Calculated properties

We ran LAK on r²SCAN geometries on a Zn atom (neighbours O at 1.97, 1.98, 2.07 and 2.07 Å; nearest metal Zn at 3.04 Å; 2.32 Å from the defect) at an O vacancy (charge +1; the missing O was bonded to 1 In, 1 Ga and 2 Zn; nearest metals Ga at 1.6 Å, Zn at 1.9 Å, Zn at 2.3 Å, In at 2.7 Å and Ga at 3.5 Å) in amorphous InGaZnO_x (In/Ga/Zn molar ratio 1/3/2) (remark: not checked against measurements; a learned potential made the glass; the isotropic part lacks core polarization; this form is never the stable one in HSE06) and found that its isotropic ⁶⁷Zn hyperfine coupling is -6.4 MHz, its principal ⁶⁷Zn hyperfine value (smallest in size) is -5.7 MHz, its principal ⁶⁷Zn hyperfine value (middle in size) is -6.5 MHz and its principal ⁶⁷Zn hyperfine value (largest in size) is -7.1 MHz.
We ran r²SCAN on a Zn atom (neighbours O at 1.88, 1.92, 1.98 and 2.18 Å; nearest metal In at 3.00 Å; 1.92 Å from the defect) at an O vacancy (charge +1; the missing O was bonded to 1 In and 3 Zn; nearest metals Zn at 1.9 Å, Zn at 2.0 Å, In at 2.2 Å, Zn at 2.4 Å and Ga at 3.4 Å) in amorphous InGaZnO₄ (remark: not checked against measurements; a learned potential made the glass; it may ionize in a larger cell; the isotropic part lacks core polarization; this form is never the stable one in HSE06) and found that its isotropic ⁶⁷Zn hyperfine coupling is 33.3 MHz, its principal ⁶⁷Zn hyperfine value (smallest in size) is 31.7 MHz, its principal ⁶⁷Zn hyperfine value (middle in size) is 31.9 MHz and its principal ⁶⁷Zn hyperfine value (largest in size) is 36.3 MHz.
When a Zn atom (neighbours O at 1.95, 1.96 and 1.99 Å; nearest metal Zn at 2.86 Å; 1.92 Å from the defect) at an O vacancy (charge +1; the missing O was bonded to 1 Ga and 3 Zn; nearest metals Ga at 1.7 Å, Zn at 1.9 Å, Zn at 2.2 Å, Zn at 2.7 Å and Zn at 3.3 Å) in amorphous gallium-zinc oxide (1:5 Ga:Zn) is calculated with HSE06 on r²SCAN geometries (remark: not checked against measurements; a learned potential made the glass; the structure isn't a minimum in HSE06; the isotropic part lacks core polarization; this form is never the stable one in HSE06), the isotropic ⁶⁷Zn hyperfine coupling is 175 MHz, the principal ⁶⁷Zn hyperfine value (smallest in size) is 166 MHz, the principal ⁶⁷Zn hyperfine value (middle in size) is 167 MHz and the principal ⁶⁷Zn hyperfine value (largest in size) is 194 MHz.
We ran LAK on r²SCAN geometries on a Zn atom (neighbours O at 1.87, 1.96 and 1.98 Å; nearest metal Ga at 3.02 Å; 1.94 Å from the defect) with the most spin in its sphere at an O vacancy (charge +1; the missing O was bonded to 1 In, 2 Ga and 1 Zn; nearest metals Ga at 1.7 Å, Zn at 1.9 Å, In at 2.5 Å, Ga at 2.7 Å and Ga at 3.0 Å) in amorphous In-Ga-Zn oxide (In:Ga:Zn = 1:3:6) (remark: not checked against measurements; a learned potential made the glass; it may ionize in a larger cell; the isotropic part lacks core polarization; this form is never the stable one in HSE06) and found that its isotropic ⁶⁷Zn hyperfine coupling is 237 MHz, its principal ⁶⁷Zn hyperfine value (smallest in size) is 228 MHz, its principal ⁶⁷Zn hyperfine value (middle in size) is 229 MHz and its principal ⁶⁷Zn hyperfine value (largest in size) is 254 MHz.
When a Zn atom (neighbours O at 1.89, 1.92 and 1.95 Å; nearest metal Zn at 2.77 Å; 1.81 Å from the defect) at an O vacancy (charge +1; the missing O was bonded to 1 In, 1 Ga and 2 Zn; nearest metals Zn at 1.8 Å, Zn at 1.8 Å, In at 2.6 Å, Ga at 2.9 Å and Zn at 3.5 Å) in amorphous InGaZnO_x (In/Ga/Zn molar ratio 5/1/6) is calculated with r²SCAN (remark: not checked against measurements; a learned potential made the glass; it may ionize in a larger cell; the isotropic part lacks core polarization; this form is never the stable one in HSE06), the isotropic ⁶⁷Zn hyperfine coupling is 169 MHz, the principal ⁶⁷Zn hyperfine value (smallest in size) is 159 MHz, the principal ⁶⁷Zn hyperfine value (middle in size) is 161 MHz and the principal ⁶⁷Zn hyperfine value (largest in size) is 187 MHz.
When a Zn atom (neighbours O at 1.88, 1.97 and 2.03 Å; nearest metal Ga at 2.74 Å; 1.54 Å from the defect) at an O vacancy (charge +1; the missing O was bonded to 2 Ga and 1 Zn; nearest metals Zn at 1.5 Å, Ga at 1.8 Å, Ga at 3.0 Å, Ga at 3.1 Å and Ga at 3.3 Å) in amorphous gallium-zinc oxide (1:1 Ga:Zn) is calculated with HSE06 on r²SCAN geometries (remark: not checked against measurements; a learned potential made the glass; the isotropic part lacks core polarization; this form is never the stable one in HSE06), the isotropic ⁶⁷Zn hyperfine coupling is 170 MHz, the principal ⁶⁷Zn hyperfine value (smallest in size) is 161 MHz, the principal ⁶⁷Zn hyperfine value (middle in size) is 163 MHz and the principal ⁶⁷Zn hyperfine value (largest in size) is 187 MHz.
We ran r²SCAN on a Zn atom (neighbours O at 1.93, 1.95, 2.00 and 2.09 Å; nearest metal Zn at 2.91 Å; 2.7 Å from the defect) at interstitial H (charge 0; as H on metal; nearest metals Zn at 1.6 Å, Zn at 1.7 Å, Ga at 2.6 Å, Zn at 2.7 Å and Zn at 2.9 Å) in amorphous gallium-zinc oxide (1:2 Ga:Zn) (remark: a learned potential made the glass; the structure isn't a minimum in HSE06; the isotropic part lacks core polarization; this form is never the stable one in HSE06) and found that its isotropic ⁶⁷Zn hyperfine coupling is -12.7 MHz, its principal ⁶⁷Zn hyperfine value (smallest in size) is -11.6 MHz, its principal ⁶⁷Zn hyperfine value (middle in size) is -11.7 MHz and its principal ⁶⁷Zn hyperfine value (largest in size) is -14.8 MHz.
When a Zn atom (neighbours O at 1.97, 1.99, 2.00 and 2.02 Å; nearest metal Zn at 2.80 Å; 4.6 Å from the defect) at an O vacancy (charge +1; the missing O was bonded to 1 Ga and 2 Zn; nearest metals Ga at 1.7 Å, Zn at 1.9 Å, Zn at 2.8 Å, Ga at 3.3 Å and Zn at 3.4 Å) in amorphous InGaZnO_x (In/Ga/Zn molar ratio 1/1/4) is calculated with LAK on r²SCAN geometries (remark: not checked against measurements; a learned potential made the glass; the isotropic part lacks core polarization; this form is never the stable one in HSE06), the isotropic ⁶⁷Zn hyperfine coupling is 4.8 MHz, the principal ⁶⁷Zn hyperfine value (smallest in size) is 4.3 MHz, the principal ⁶⁷Zn hyperfine value (middle in size) is 4.5 MHz and the principal ⁶⁷Zn hyperfine value (largest in size) is 5.5 MHz.